Relaxed structures from a DFT study of the reaction Y-O-H* + SiMe3(NMe2) → Y-O-SiMe3* + HNMe2 (next cycle's ligand exchange; following O-H* + YCp3 → O-Y(C5H5)2* + CpH and then O-Y(C5H5)2* + H2O → O-Y(C5H5)(OH)* + CpH and then O-Y(C5H5)(OH)* + H2O → O-Y(OH)2* + CpH; the grafted Y is bonded to three O and one OH of the surface) on α-cristobalite SiO2(101) with 4.9 single silanols per nm²

They can include metastable forms, forms that only their symmetry keeps from distorting, and reference structures, such as a clean host or a free molecule. Many lattices were held, and may come from another functional. Learned potentials proposed many of the starting structures, and made any amorphous part.

A slab (3 C, 25 H, 66 O, 33 Si and 1 Y atoms), relaxed in r2SCAN+rVV10 with the first 40 atoms held:
128
Lattice="12.8567 0 0 -2.0524 12.6918 0 0 0 27.5" pbc="T T F"
H 7.08 2.814 6
H 3.353 5.987 6
H -0.375 9.16 6
H 8.755 12.333 6
H 1.73 0.184 6.474
H 10.859 3.357 6.474
H 7.132 6.53 6.474
H 3.405 9.703 6.474
O 5.86 1.102 7.332
O 2.133 4.275 7.332
O 11.262 7.448 7.332
O 7.535 10.621 7.332
Si 6.589 2.542 7.355
Si 2.862 5.715 7.355
Si -0.866 8.888 7.355
Si 8.264 12.061 7.355
Si 2.254 0.294 7.843
O 9.266 0.518 7.774
Si 11.383 3.467 7.843
O 5.539 3.691 7.774
Si 7.656 6.64 7.843
O 1.812 6.864 7.774
Si 3.929 9.813 7.843
O 10.942 10.037 7.774
O 0 2.816 7.898
O 9.129 5.989 7.898
O 5.402 9.162 7.898
O 1.675 12.335 7.898
Si 5.232 0.017 8.345
O 2.383 1.84 8.29
Si 1.505 3.19 8.345
O 11.512 5.013 8.29
Si 10.634 6.363 8.345
O 7.785 8.186 8.29
Si 6.907 9.536 8.345
O 4.058 11.358 8.29
O 7.806 2.577 8.414
O 4.078 5.75 8.414
O 0.351 8.923 8.414
O 9.48 12.096 8.414
Si 9.106 1.723 8.85
Si 5.376 4.895 8.837
O 10.41 2.674 8.868
O 6.681 5.848 8.864
Si 1.652 8.063 8.851
O 2.953 9.023 8.864
Si 10.778 11.238 8.858
O -0.774 12.192 8.866
O 5.292 0.626 9.84
O 10.677 6.984 9.835
O 6.901 10.196 9.825
O 1.525 3.779 9.851
O 5.153 4.288 10.305
O 1.478 7.448 10.332
O 8.904 1.179 10.361
O 10.553 10.682 10.359
Si 4.512 0.436 11.233
O 1.649 11.738 11.235
O 0.052 2.169 11.344
Si 0.893 3.559 11.319
O 9.223 5.338 11.272
Si 10.032 6.74 11.289
O 5.466 8.548 11.264
Si 6.262 9.949 11.283
O 3.601 1.727 11.513
O -0.114 4.792 11.623
O 9.01 7.95 11.609
O 5.245 11.16 11.664
Si 5.675 4.533 11.811
Si 1.98 7.723 11.85
Si 9.392 1.384 11.889
Si 11.063 10.842 11.891
O 7.129 3.838 11.988
O 10.836 0.716 12.125
O 5.864 6.104 12.127
O 3.438 7.077 12.111
O 2.09 9.297 12.139
O -0.332 10.2 12.064
O 9.511 2.934 12.336
O -1.699 12.399 12.333
Si 12.386 1.089 12.436
Si 8.633 4.296 12.354
O 11.184 6.726 12.424
Si 4.987 7.444 12.361
O 7.444 9.954 12.387
Si 1.205 10.638 12.382
O 5.628 0.392 12.457
O 2.031 3.558 12.464
Si 4.992 12.317 12.748
O 8.29 0.641 12.831
Si 3.414 2.757 12.784
O 4.623 3.848 12.804
Si -0.301 5.927 12.76
O 0.923 6.978 12.829
Si 8.751 9.067 12.753
O 10.022 10.06 12.86
O 8.722 5.062 13.792
O 1.434 11.231 13.831
O -0.242 1.646 13.949
O 5.205 8.01 13.863
O 3.43 1.948 14.142
H -0.346 2.594 14.104
O -0.429 5.144 14.186
H 8.696 7.413 14.246
H 6.12 8.12 14.156
O 8.392 8.327 14.16
O 4.62 11.761 14.245
H 8.425 4.556 14.561
Y 4.424 0.213 14.835
H 7.607 2.58 14.885
H -0.002 5.548 14.945
H 5.281 11.754 14.948
H -0.092 11.913 15.184
H 1.698 0.72 15.386
H 8.876 0.114 15.638
O 0.143 12.664 15.754
C 7.542 2.864 15.943
H 6.777 3.641 16.048
H 8.512 3.267 16.262
O 5.712 0.707 16.409
C 8.526 0.119 16.678
Si 7.104 1.329 16.947
H 6.213 11.786 16.97
H 9.399 0.397 17.277
C 6.996 1.762 18.756
H 6.167 2.451 18.939
H 7.912 2.231 19.125
H 6.815 0.866 19.358
